Q: What does r²SCAN give for SrCaPt$_{2}$Zn$_{2}$ in P$\bar{3}$m1?
A: The modulus of rigidity is 26.5 GPa, the elastic modulus is 70.3 GPa, the Poisson's ratio σ is 0.33, the ρ is 8.16 g/cm3, the bulk modulus is 60.1 GPa and the universal elastic anisotropy index is 0.62.